Relaxed structures from a DFT study of Ir vacancy in Al3Ir (P63/mmc)

They can include metastable forms and reference structures, such as a clean host or a free molecule. Learned potentials proposed many of the starting structures, and made any amorphous part.

A periodic cell (Al108Ir35), relaxed in r2SCAN:
143
Lattice="6.4076 -11.0984 0 -12.8153 0 0 0 0 -15.4911" pbc="T T T"
Al -2.206 -6.125 -14.959
Al -4.266 -9.864 -14.861
Al -0.018 -9.907 -14.876
Al 4.26 -9.858 -14.863
Al -6.384 -6.161 -14.861
Al 2.163 -6.129 -14.876
Al -8.562 -2.455 -14.868
Al -4.264 -2.489 -14.861
Al 0.002 -2.471 -14.861
Ir -2.143 -8.624 -13.555
Al 0 -7.398 -13.611
Ir -4.271 -4.933 -13.576
Ir -0.01 -4.93 -13.555
Al -6.407 -3.699 -13.578
Al 0 0.001 -13.565
Al -2.137 -11.095 -13.523
Ir -6.399 -8.633 -13.534
Ir 2.13 -8.628 -13.541
Al -8.539 -7.403 -13.536
Al -4.28 -7.399 -13.537
Ir -8.544 -4.929 -13.544
Al -2.14 -3.692 -13.537
Al 2.132 -3.7 -13.523
Ir -10.677 -1.234 -13.537
Ir -6.411 -1.234 -13.544
Ir -2.13 -1.24 -13.534
Al -4.266 -0.002 -13.536
Al -2.13 -6.169 -12.396
Al -4.295 -9.882 -12.218
Al 4.319 -9.893 -12.198
Al 0.004 -9.847 -12.232
Al 2.123 -6.178 -12.232
Al -6.402 -6.14 -12.243
Al -8.523 -2.478 -12.229
Al -4.291 -2.484 -12.243
Al 0.003 -2.438 -12.218
Al -2.168 -8.655 -10.985
Al -6.348 -8.568 -10.97
Al 2.162 -8.647 -10.988
Al -8.544 -4.939 -10.995
Al 0.004 -4.893 -10.985
Al -10.641 -1.255 -10.977
Al -2.161 -1.317 -10.97
Al -6.401 -1.229 -10.995
Al -4.277 -4.929 -10.914
Al -2.116 -6.177 -9.895
Al -12.788 -0.016 -9.754
Ir 0.005 -9.884 -9.671
Ir -6.43 -6.162 -9.719
Ir 2.155 -6.16 -9.671
Ir -8.537 -2.47 -9.668
Ir -4.285 -2.448 -9.719
Ir 4.29 -9.876 -9.646
Ir -4.253 -9.822 -9.649
Al -8.533 -7.408 -9.649
Al 0.043 -7.423 -9.599
Al -6.388 -3.71 -9.633
Al 2.135 -3.697 -9.646
Ir -0.027 -2.504 -9.649
Al -8.546 0 -9.646
Al -4.259 -0.004 -9.649
Al -4.278 -7.326 -9.303
Al -2.202 -3.73 -9.302
Al -8.534 -4.912 -8.372
Al -6.421 -1.251 -8.372
Al -6.437 -8.728 -8.348
Al -2.082 -8.627 -8.26
Al 2.133 -8.63 -8.348
Al 0.023 -4.981 -8.26
Al -10.682 -1.231 -8.318
Al -2.067 -1.159 -8.348
Al -4.383 -4.868 -7.821
Ir -2.209 -6.123 -7.469
Al -6.531 -6.259 -7.152
Al -4.252 -2.312 -7.152
Al 0.017 -9.957 -7.106
Al -4.244 -9.833 -7.076
Al 4.235 -9.844 -7.091
Al 2.224 -6.134 -7.106
Al -8.477 -2.504 -7.089
Al -0.014 -2.506 -7.076
Al -0.082 -7.351 -6.223
Al -4.193 -7.093 -5.892
Al -2.361 -3.92 -5.892
Ir -6.405 -8.611 -5.796
Ir 2.1 -8.611 -5.817
Ir -8.482 -4.932 -5.811
Al -6.097 -3.878 -5.847
Al -10.63 -3.684 -5.76
Ir -6.377 -1.286 -5.811
Ir -10.678 -1.233 -5.802
Ir -2.153 -1.246 -5.796
Al -8.532 -0.05 -5.76
Al -12.806 -0.005 -5.818
Al 2.123 -11.076 -5.72
Ir -2.141 -8.711 -5.731
Al 4.247 -7.399 -5.719
Ir 0.067 -4.888 -5.731
Al -1.938 -6.28 -4.62
Al 4.289 -9.875 -4.481
Al -4.282 -9.785 -4.492
Al -0.026 -9.716 -4.497
Al 1.994 -6.218 -4.497
Al -8.415 -2.54 -4.485
Al -0.074 -2.497 -4.492
Al -6.403 -6.191 -4.434
Al -4.247 -2.457 -4.434
Al -4.102 -5.03 -3.819
Al -8.606 -5.001 -3.259
Al -10.657 -1.246 -3.286
Al -6.379 -1.145 -3.259
Al -6.438 -8.635 -3.227
Al -2.17 -8.62 -3.223
Al 2.147 -8.638 -3.247
Al -0.027 -4.909 -3.223
Al -2.148 -1.205 -3.227
Al -6.355 -3.729 -2.139
Al -0.027 -7.383 -1.969
Al -4.304 -7.349 -2.021
Ir -2.147 -6.159 -1.963
Al -2.195 -3.696 -2.021
Al 2.126 -11.059 -1.884
Ir 4.277 -9.868 -1.941
Ir -4.27 -9.841 -1.919
Ir -0.014 -9.838 -1.936
Al 4.233 -7.41 -1.884
Ir -6.483 -6.199 -1.876
Ir 2.105 -6.167 -1.936
Al -10.676 -3.696 -1.912
Ir -8.519 -2.48 -1.934
Ir -0.02 -2.479 -1.919
Ir -4.28 -2.384 -1.876
Al -12.806 -0.005 -1.921
Al -8.545 -0.004 -1.912
Al -4.322 -4.904 -0.796
Al -6.404 -8.621 -0.602
Al -2.147 -8.618 -0.619
Al 2.094 -8.607 -0.6
Al -8.487 -4.904 -0.625
Al -0.017 -4.929 -0.619
Al -6.404 -1.296 -0.625
Al -10.69 -1.227 -0.625
Al -2.143 -1.241 -0.602

A periodic cell (Al108Ir35), relaxed in r2SCAN:
143
Lattice="6.4076 -11.0984 0 -12.8153 0 0 0 0 -15.4911" pbc="T T T"
Al -4.252 -9.866 -14.884
Al -0.003 -9.904 -14.892
Al 4.27 -9.847 -14.875
Al -6.426 -6.193 -14.888
Al 2.182 -6.175 -14.879
Al -2.156 -6.145 -14.912
Al -8.553 -2.455 -14.891
Al -4.249 -2.46 -14.884
Al -0.013 -2.483 -14.869
Ir -6.404 -8.634 -13.572
Ir -2.148 -8.636 -13.572
Ir 2.124 -8.632 -13.575
Al -0.005 -7.407 -13.616
Ir -8.547 -4.939 -13.579
Ir -4.281 -4.934 -13.595
Al -6.415 -3.703 -13.603
Al 2.125 -3.714 -13.573
Ir -10.678 -1.246 -13.563
Ir -6.399 -1.242 -13.579
Ir -2.133 -1.249 -13.56
Al 0.001 -0.008 -13.609
Al 2.147 -11.094 -13.546
Al -4.281 -7.401 -13.549
Al 4.263 -7.411 -13.528
Ir -0.025 -4.939 -13.546
Al -2.148 -3.705 -13.514
Al -8.54 -0.008 -13.546
Al -0.014 -9.827 -12.252
Al -2.124 -6.218 -12.303
Al -6.429 -6.15 -12.262
Al -4.303 -2.469 -12.255
Al -4.305 -9.888 -12.248
Al 4.354 -9.891 -12.211
Al 2.074 -6.164 -12.233
Al -8.549 -2.498 -12.25
Al 0.016 -2.453 -12.228
Al -2.238 -8.704 -10.973
Al 2.169 -8.652 -11.016
Al -6.272 -8.528 -10.975
Al -8.564 -4.981 -11.02
Al -4.327 -4.952 -11.023
Al -0.093 -4.904 -10.955
Al -2.156 -1.324 -10.983
Al -10.652 -1.216 -11.008
Al -6.434 -1.21 -11.029
Al -0.028 -7.415 -9.751
Al -2.397 -6.311 -9.775
Al 6.389 -11.087 -9.719
Ir -4.261 -9.94 -9.696
Ir 0.004 -9.88 -9.712
Ir 4.236 -9.899 -9.701
Ir 2.111 -6.176 -9.68
Ir -6.495 -6.12 -9.739
Al -6.445 -3.679 -9.714
Al 2.101 -3.71 -9.71
Ir -8.573 -2.467 -9.695
Ir -4.301 -2.485 -9.726
Ir -0.045 -2.496 -9.668
Al -4.28 -0.025 -9.706
Al 4.27 -7.44 -9.635
Al -8.533 -0.001 -9.627
Al -2.195 -3.767 -9.305
Al 2.097 -8.655 -8.382
Al -6.143 -8.517 -8.444
Al -4.471 -5.095 -8.408
Al -8.581 -4.899 -8.409
Al -10.69 -1.253 -8.4
Al -6.402 -1.227 -8.394
Al -2.119 -1.153 -8.358
Al -2.277 -8.521 -8.309
Al -0.001 -5.007 -8.255
Ir -2.303 -5.928 -7.325
Al -0.074 -9.876 -7.166
Al 4.366 -9.734 -7.19
Al -6.569 -6.183 -7.173
Al -4.286 -2.447 -7.195
Al -4.251 -9.97 -7.146
Al 2.21 -6.179 -7.124
Al -8.53 -2.443 -7.143
Al 0.047 -2.436 -7.128
Al -4.19 -7.426 -6.116
Al -0.065 -7.343 -6.067
Al 2.141 -11.063 -5.907
Al -2.036 -3.705 -5.929
Al -6.408 -11.079 -5.792
Ir -2.108 -8.709 -5.759
Ir -6.384 -8.595 -5.849
Ir 2.115 -8.599 -5.836
Ir -8.52 -4.928 -5.836
Al -4.22 -4.925 -5.817
Al -10.628 -3.684 -5.825
Al -6.387 -3.689 -5.848
Ir -10.678 -1.225 -5.828
Ir -6.396 -1.219 -5.84
Ir -2.137 -1.226 -5.811
Al -8.533 -0.027 -5.758
Al 4.263 -7.393 -5.7
Ir 0.117 -4.899 -5.721
Al -2.077 -6.198 -4.604
Al 4.234 -9.901 -4.529
Al -4.264 -9.775 -4.513
Al 0.036 -9.783 -4.533
Al -6.304 -6.164 -4.501
Al 2.053 -6.185 -4.497
Al -8.513 -2.495 -4.498
Al 0.024 -2.48 -4.491
Al -4.249 -2.441 -4.513
Al -6.444 -8.637 -3.283
Al -2.111 -8.625 -3.251
Al 2.162 -8.625 -3.271
Al -8.554 -4.994 -3.291
Al -4.153 -4.926 -3.262
Al -10.651 -1.198 -3.281
Al -6.404 -1.173 -3.292
Al -2.114 -1.243 -3.258
Al -0.024 -4.93 -3.227
Al -6.387 -3.705 -2.083
Al -6.392 -11.097 -1.954
Ir 0.012 -9.863 -1.956
Ir 4.279 -9.873 -1.964
Al -4.264 -7.392 -2
Al 0.012 -7.399 -1.958
Al -10.662 -3.695 -1.96
Ir -8.518 -2.468 -1.957
Al -4.264 -0.007 -1.962
Al -2.126 -11.096 -1.918
Ir -4.259 -9.85 -1.947
Al -8.537 -7.403 -1.919
Ir -6.399 -6.17 -1.946
Ir -2.118 -6.168 -1.946
Ir 2.142 -6.165 -1.938
Al -2.114 -3.698 -1.915
Ir -4.251 -2.475 -1.944
Ir 0.011 -2.468 -1.929
Al -8.516 -4.911 -0.651
Al -6.389 -1.272 -0.651
Al -6.389 -8.644 -0.638
Al -2.123 -8.621 -0.63
Al 2.128 -8.642 -0.633
Al 0.036 -4.951 -0.609
Al -4.312 -4.927 -0.643
Al -10.694 -1.239 -0.632
Al -2.123 -1.208 -0.623

A periodic cell (Al108Ir35), relaxed in r2SCAN:
143
Lattice="6.4076 -11.0984 0 -12.8153 0 0 0 0 -15.4911" pbc="T T T"
Al -4.271 -9.858 -14.864
Al 0.045 -9.852 -14.865
Al -6.367 -6.159 -14.858
Al -2.093 -6.211 -14.876
Al 2.136 -6.168 -14.869
Al -8.51 -2.483 -14.873
Al -4.274 -2.433 -14.872
Al 0.049 -2.432 -14.867
Al 4.309 -9.891 -14.844
Ir -6.379 -8.623 -13.554
Ir -2.114 -8.627 -13.57
Al -8.517 -7.392 -13.571
Al -2.115 -3.686 -13.604
Ir -10.663 -1.233 -13.555
Ir -6.375 -1.23 -13.585
Ir -2.115 -1.235 -13.566
Al -8.518 -0.002 -13.591
Al -6.391 -11.09 -13.514
Al 2.167 -11.09 -13.532
Ir 2.159 -8.629 -13.54
Al -4.251 -7.397 -13.5
Al 0.026 -7.397 -13.467
Ir -8.514 -4.923 -13.548
Ir -4.244 -4.927 -13.541
Ir 0.01 -4.931 -13.539
Al -10.66 -3.702 -13.523
Al -6.378 -3.692 -13.538
Al -2.144 -6.071 -12.279
Al -4.218 -9.905 -12.22
Al 0.013 -9.896 -12.238
Al 4.282 -9.802 -12.189
Al 2.208 -6.159 -12.248
Al -6.407 -6.125 -12.239
Al -8.508 -2.468 -12.242
Al -4.221 -2.486 -12.248
Al -0.02 -2.489 -12.235
Al -6.29 -8.587 -10.973
Al -2.103 -8.579 -10.992
Al -10.686 -1.335 -10.997
Al -6.355 -1.282 -11.005
Al -2.13 -1.212 -10.983
Al 2.076 -8.605 -10.878
Al -8.511 -4.86 -10.853
Al -4.331 -4.87 -10.866
Al 0.095 -4.899 -10.876
Ir -6.384 -6.166 -9.761
Ir 2.143 -6.176 -9.796
Al -2.088 -6.147 -9.761
Ir -4.273 -2.363 -9.75
Al -8.572 -0.008 -9.832
Al -6.352 -11.065 -9.673
Ir -0.075 -9.91 -9.732
Ir 4.319 -9.883 -9.669
Ir -4.236 -9.808 -9.672
Al -8.488 -7.402 -9.74
Ir -8.495 -2.403 -9.724
Ir 0.033 -2.414 -9.714
Al 2.13 -11.002 -9.586
Al -2.12 -3.626 -9.472
Al -4.293 -7.357 -9.353
Al -10.598 -3.683 -9.425
Al -6.386 -3.721 -9.438
Al 0.064 -7.468 -9.277
Al -10.58 -1.226 -8.354
Al -6.471 -1.165 -8.391
Al -2.101 -1.18 -8.367
Al -2.085 -8.868 -8.304
Al -6.538 -8.574 -8.318
Al 2.459 -8.107 -8.099
Al -8.944 -5.395 -8.085
Al 0.534 -5.117 -8.08
Ir -3.885 -5.022 -8.149
Al -6.346 -5.982 -7.25
Al 0.238 -9.829 -7.198
Al -1.911 -6.324 -7.185
Al -8.479 -2.637 -7.201
Al -4.332 -2.472 -7.24
Al 0.097 -2.469 -7.182
Al -4.351 -9.914 -7.128
Al 4.256 -9.916 -7.105
Al -8.549 -7.362 -6.157
Al -2.117 -3.74 -6.241
Al 2.161 -3.834 -6.149
Al -4.226 -7.449 -5.959
Al 0.177 -7.388 -6.041
Al -8.488 -0.016 -5.942
Ir -6.367 -8.663 -5.786
Ir -2.077 -8.632 -5.775
Ir -2.12 -1.295 -5.819
Ir -10.658 -1.241 -5.812
Ir -6.346 -1.223 -5.829
Al -4.217 -0.057 -5.757
Ir 2.197 -8.752 -5.712
Al -4.255 -4.954 -5.689
Ir -8.405 -4.892 -5.719
Ir -0.067 -4.935 -5.694
Al -0.002 -0.041 -5.737
Al -6.388 -3.623 -5.627
Al 2.222 -6.179 -4.717
Al -4.183 -9.888 -4.511
Al 0.026 -9.844 -4.533
Al 4.289 -9.739 -4.478
Al -6.476 -6.264 -4.522
Al -2.029 -6.176 -4.494
Al 0.018 -2.584 -4.537
Al -8.63 -2.473 -4.536
Al -4.13 -2.479 -4.494
Al -6.383 -1.259 -3.294
Al -10.715 -1.249 -3.274
Al -2.036 -1.185 -3.277
Al -6.331 -8.677 -3.244
Al -2.079 -8.629 -3.248
Al 2.126 -8.585 -3.235
Al -4.276 -4.97 -3.156
Al 0.114 -4.992 -3.231
Al -8.545 -4.93 -3.237
Al -8.509 -7.405 -1.984
Al -2.091 -3.707 -2.009
Al -8.516 -0.012 -1.984
Al -4.241 -0.005 -1.968
Ir -4.235 -9.867 -1.94
Ir 0.023 -9.867 -1.93
Ir 4.314 -9.871 -1.917
Al -4.232 -7.414 -1.91
Al 0.033 -7.403 -1.896
Ir -6.362 -6.183 -1.923
Ir -2.107 -6.176 -1.915
Ir 2.17 -6.17 -1.938
Al -10.647 -3.702 -1.929
Al -6.388 -3.704 -1.923
Ir -8.519 -2.468 -1.935
Ir -4.233 -2.485 -1.932
Ir 0.032 -2.469 -1.926
Al -12.775 -0.004 -1.875
Al -2.108 -8.677 -0.62
Al -6.406 -8.619 -0.611
Al 2.197 -8.645 -0.608
Al -8.521 -4.96 -0.609
Al -4.217 -4.916 -0.571
Al 0.012 -4.906 -0.605
Al -2.12 -1.254 -0.632
Al -10.62 -1.229 -0.625
Al -6.393 -1.21 -0.646

A periodic cell (Al108Ir35), relaxed in r2SCAN:
143
Lattice="6.4076 -11.0984 0 -12.8153 0 0 0 0 -15.4911" pbc="T T T"
Al -4.257 -9.855 -14.882
Al 4.289 -9.899 -14.882
Al -0.016 -9.803 -14.859
Al 2.056 -6.17 -14.89
Al -6.358 -6.139 -14.91
Al -8.5 -2.464 -14.886
Al -4.239 -2.482 -14.863
Al -0.013 -2.475 -14.858
Al -2.09 -6.168 -14.705
Al 2.138 -11.096 -13.583
Al 6.401 -11.095 -13.563
Ir -2.137 -8.68 -13.588
Ir -6.395 -8.625 -13.581
Ir 2.103 -8.621 -13.552
Al 4.262 -7.402 -13.612
Ir -8.518 -4.928 -13.564
Ir -4.272 -4.925 -13.566
Ir 0.08 -4.888 -13.627
Al -10.637 -3.678 -13.607
Ir -2.135 -1.254 -13.577
Al -8.534 -0.015 -13.558
Al -4.234 -7.39 -13.494
Al -6.389 -3.705 -13.534
Al -2.105 -3.747 -13.453
Ir -10.674 -1.218 -13.52
Ir -6.4 -1.248 -13.537
Al -0.049 -7.359 -13.368
Al -4.281 -9.877 -12.255
Al -6.402 -6.191 -12.302
Al -4.263 -2.481 -12.26
Al -0.007 -9.946 -12.227
Al 4.241 -9.857 -12.217
Al 2.185 -6.101 -12.247
Al -8.548 -2.467 -12.24
Al 0.056 -2.456 -12.238
Al -2.305 -6.161 -11.701
Al -0.045 -4.92 -11.069
Al -2.157 -8.722 -11.02
Al -6.365 -8.593 -11.009
Al 2.009 -8.56 -11.002
Al -8.416 -4.905 -11.007
Al -6.409 -1.355 -10.963
Al -2.131 -1.338 -11.007
Al -10.642 -1.201 -10.974
Al -4.461 -4.858 -10.901
Ir -6.511 -6.236 -9.805
Al 2.144 -3.714 -9.81
Ir -4.258 -2.41 -9.75
Al 2.133 -11.067 -9.747
Ir -4.249 -9.858 -9.688
Ir 4.273 -9.883 -9.696
Ir -0.023 -9.845 -9.676
Al 4.197 -7.43 -9.706
Al -0.343 -7.23 -9.654
Ir 2.043 -6.182 -9.687
Ir -8.523 -2.51 -9.674
Ir -0.021 -2.499 -9.665
Al -0.001 -0.005 -9.708
Al -4.07 -7.202 -9.632
Al -2.23 -4.029 -9.567
Al -8.532 -0.046 -9.618
Al -6.337 -3.773 -9.319
Al -6.378 -8.638 -8.425
Al 2.026 -8.62 -8.4
Al -8.655 -4.946 -8.397
Al 0.143 -4.849 -8.354
Al -2.136 -1.229 -8.424
Al -2.14 -8.703 -8.311
Al -10.756 -1.342 -8.347
Al -6.312 -1.218 -8.344
Ir -4.325 -5.07 -8.099
Al -2.037 -6.07 -7.586
Al -6.494 -6.176 -7.263
Al 4.259 -9.845 -7.175
Al -4.094 -2.604 -7.202
Al -4.277 -9.967 -7.141
Al -0.035 -9.898 -7.115
Al 2.133 -6.213 -7.125
Al -0.164 -2.514 -7.054
Al -8.529 -2.433 -7.145
Al -4.209 -7.359 -6.269
Al -6.393 -3.711 -6.007
Ir -6.376 -8.583 -5.854
Al -0.039 -7.398 -5.903
Al -10.67 -3.703 -5.907
Ir -2.155 -1.185 -5.851
Al -4.295 -0.007 -5.891
Al -6.414 -11.072 -5.816
Ir -2.137 -8.684 -5.754
Ir 2.111 -8.632 -5.828
Al 4.264 -7.413 -5.807
Ir -8.542 -4.95 -5.834
Ir 0.041 -4.949 -5.796
Ir -10.686 -1.236 -5.806
Ir -6.425 -1.24 -5.794
Al -8.555 -0.021 -5.753
Al -4.155 -4.89 -5.696
Al -2.002 -3.622 -5.09
Al -2.137 -6.274 -4.552
Al 0.017 -9.852 -4.489
Al 4.233 -9.883 -4.523
Al -4.273 -9.741 -4.519
Al -6.369 -6.172 -4.547
Al 2.109 -6.152 -4.51
Al -8.523 -2.52 -4.509
Al -4.337 -2.393 -4.485
Al 0.192 -2.407 -4.424
Al -6.434 -8.625 -3.284
Al 2.134 -8.612 -3.264
Al -8.527 -4.962 -3.271
Al -0.022 -4.942 -3.282
Al -2.092 -1.251 -3.308
Al -2.114 -8.658 -3.22
Al -4.274 -4.914 -3.175
Al -6.447 -1.222 -3.229
Al -10.586 -1.144 -3.24
Al -2.111 -3.677 -2.289
Al 2.157 -11.097 -1.976
Ir 4.278 -9.85 -1.958
Al -4.275 -7.383 -1.968
Ir -6.418 -6.175 -1.971
Ir 2.149 -6.169 -1.961
Al -10.667 -3.698 -1.968
Al -6.395 -11.074 -1.948
Ir 0.019 -9.853 -1.934
Ir -4.257 -9.839 -1.947
Al 0.01 -7.384 -1.918
Al 4.27 -7.4 -1.947
Ir -2.134 -6.193 -1.906
Al -6.408 -3.711 -1.903
Ir -8.525 -2.456 -1.943
Ir -4.31 -2.449 -1.914
Ir 0.072 -2.412 -1.894
Al -2.119 -11.08 -1.842
Al -0.082 -4.878 -0.664
Al -2.123 -1.3 -0.665
Al -6.403 -8.62 -0.637
Al -2.146 -8.56 -0.61
Al 2.15 -8.643 -0.619
Al -8.568 -4.953 -0.623
Al -4.127 -4.908 -0.596
Al -10.697 -1.25 -0.6
Al -6.347 -1.208 -0.599

A periodic cell (Al108Ir35), relaxed in r2SCAN:
143
Lattice="6.4076 -11.0984 0 -12.8153 0 0 0 0 -15.4911" pbc="T T T"
Al -4.271 -9.88 -14.922
Al 0.022 -9.892 -14.854
Al 4.25 -9.891 -14.854
Al -6.438 -6.177 -14.902
Al -2.106 -6.176 -14.902
Al 2.136 -6.165 -14.879
Al -8.554 -2.472 -14.884
Al 0.01 -2.472 -14.884
Al -4.272 -2.442 -14.865
Al -4.272 -7.402 -13.997
Ir 2.136 -8.647 -13.551
Ir -8.557 -4.93 -13.57
Ir 0.013 -4.93 -13.57
Al -6.421 -3.712 -13.557
Al -2.123 -3.712 -13.557
Al 2.136 -3.703 -13.565
Ir -10.68 -1.253 -13.572
Ir -6.41 -1.248 -13.562
Ir -2.134 -1.247 -13.561
Al -12.806 -0.01 -13.557
Al -8.553 -0.01 -13.557
Ir -6.452 -8.658 -13.529
Ir -2.092 -8.658 -13.529
Al 0.007 -7.395 -13.54
Al 4.264 -7.395 -13.539
Ir -4.272 -4.884 -13.52
Al -4.272 -0.012 -13.503
Al -4.272 -9.765 -12.281
Al -6.313 -6.214 -12.282
Al -2.23 -6.214 -12.282
Al -0.027 -9.865 -12.227
Al 4.299 -9.865 -12.227
Al 2.135 -6.151 -12.231
Al -8.551 -2.471 -12.242
Al -4.272 -2.5 -12.246
Al 0.008 -2.47 -12.242
Al -6.398 -8.613 -10.991
Al -2.146 -8.613 -10.991
Al 2.136 -8.649 -11.001
Al -8.501 -4.947 -11.017
Al -4.271 -4.93 -10.964
Al -0.044 -4.946 -11.017
Al -2.155 -1.25 -11.003
Al -10.679 -1.2 -11.014
Al -6.389 -1.249 -11.004
Al -6.408 -11.088 -9.723
Al -2.136 -11.088 -9.723
Ir 0.006 -9.863 -9.672
Ir 4.266 -9.863 -9.671
Ir -4.272 -9.845 -9.694
Al 0.012 -7.397 -9.695
Al 4.26 -7.397 -9.694
Ir -6.421 -6.184 -9.722
Ir -2.123 -6.184 -9.722
Ir 2.136 -6.15 -9.677
Al -10.68 -3.675 -9.693
Ir -8.529 -2.456 -9.689
Ir -4.272 -2.48 -9.712
Ir -0.015 -2.456 -9.689
Al -4.272 -7.381 -9.625
Al -6.409 -3.71 -9.61
Al -2.136 -3.71 -9.605
Al -4.272 -0.014 -9.643
Al -6.453 -8.653 -8.364
Al -2.091 -8.653 -8.364
Al 2.136 -8.626 -8.361
Al -8.541 -4.937 -8.373
Al -0.003 -4.937 -8.372
Al -6.446 -1.207 -8.372
Al -2.097 -1.206 -8.371
Al -10.679 -1.122 -8.352
Al -4.272 -4.855 -8.299
Al -4.272 -2.351 -7.157
Al 0.022 -9.869 -7.101
Al 4.249 -9.869 -7.101
Al -4.272 -9.588 -7.092
Al -6.388 -6.241 -7.148
Al -2.156 -6.241 -7.148
Al 2.136 -6.147 -7.13
Al -8.577 -2.456 -7.137
Al 0.034 -2.456 -7.137
Al -2.17 -3.706 -5.952
Al -6.373 -3.706 -5.948
Al -6.367 -11.075 -5.833
Al -2.177 -11.076 -5.833
Ir -6.462 -8.622 -5.803
Ir -2.081 -8.622 -5.803
Ir 2.136 -8.626 -5.809
Al 0.022 -7.391 -5.831
Al 4.25 -7.391 -5.83
Ir -8.554 -4.934 -5.82
Ir 0.011 -4.934 -5.819
Al 2.136 -3.698 -5.788
Ir -10.679 -1.258 -5.828
Ir -6.421 -1.205 -5.821
Ir -2.122 -1.205 -5.821
Al 2.136 -11.085 -5.707
Al -4.271 -5.227 -5.732
Al -4.272 -9.676 -4.551
Al -0.075 -9.824 -4.473
Al 4.347 -9.824 -4.473
Al -6.439 -6.216 -4.498
Al -2.104 -6.216 -4.498
Al 2.136 -6.186 -4.493
Al -4.271 -2.583 -4.482
Al -8.512 -2.46 -4.51
Al -0.032 -2.46 -4.51
Al 2.136 -8.677 -3.261
Al -8.546 -4.936 -3.267
Al 0.002 -4.936 -3.267
Al -10.68 -1.163 -3.308
Al -6.379 -1.217 -3.272
Al -2.164 -1.217 -3.272
Al -6.305 -8.577 -3.212
Al -2.238 -8.577 -3.212
Al -4.272 -5.17 -3.144
Ir -4.272 -9.913 -1.968
Al 0.015 -7.417 -1.961
Al 4.257 -7.417 -1.961
Al -10.679 -3.682 -1.972
Al -6.398 -3.717 -2.012
Al -2.145 -3.717 -2.011
Ir -8.526 -2.472 -1.952
Ir -0.017 -2.472 -1.952
Al -8.532 -0.001 -1.963
Al -0.012 -0.001 -1.963
Ir 0.019 -9.882 -1.923
Ir 4.253 -9.881 -1.923
Ir -6.454 -6.171 -1.929
Ir -2.089 -6.17 -1.929
Ir 2.136 -6.156 -1.948
Ir -4.272 -2.49 -1.935
Al -4.272 -0.027 -1.914
Al -4.272 -7.421 -1.392
Al -10.68 -1.236 -0.657
Al -6.462 -8.666 -0.583
Al -2.081 -8.666 -0.583
Al 2.136 -8.636 -0.619
Al -8.546 -4.934 -0.641
Al -4.272 -4.893 -0.553
Al 0.003 -4.934 -0.641
Al -6.421 -1.257 -0.633
Al -2.122 -1.257 -0.633
